intermetallic Co₂Cu₃Pt₃ (space group Pm, #6)
functional: PBEsol
density of states within about 0.2 eV of the Fermi level: 0.911 states/eV per atom
spin polarisation near the Fermi level: -55.92 %
largest spin moment on one atom: 1.842 μB

lutetium tin selenide (Lu₂SnSe) (space group R3̄m, #166)
functional: PET-OMat-S (machine-learned potential)
shear modulus (Hill average): 22.66 GPa
Young's modulus (Hill average): 60.70 GPa
elastic constant C11: 80.88 GPa
elastic constant C12: 50.43 GPa
elastic constant C13: 51.72 GPa
elastic constant C33: 102.3 GPa